Co1 Ir1 V2 (P4/mmm), 193Ir Mössbauer spectrum by r2SCAN meta-GGA -> electric quadrupole splitting at the iridium nucleus 1.59 mm/s, electric field gradient (EFG) Vzz at iridium nuclei 10.3 ×10²¹ V/m², η of the EFG at Ir 0.00